crystal	case	theory	remark	result
H-terminated AlN(000$\bar{1}$)	neutral B atom on Al's site, H on 3 of every 4 surface atoms, 1.00 nm² slab cell	ωB97M-V//r2SCAN+rVV10	r2SCAN+rVV10 missed its lab check	segregation energy from the 6th to the 2nd atomic layer, negative if favorable -0.91 eV; segregation energy from layer 6 to layer 4, negative if favorable -0.07 eV
chlorine-covered germanium (110) surface	neutral Se atom on Ge's site, slab model with a 1.36 nm² lateral cell	r2SCAN+rVV10	this method missed its lab check; includes the strain of a crowded layer; the dopant has lost some of that site's bonds	segregation energy from the 6th to the 2nd atomic layer, negative if favorable -0.97 eV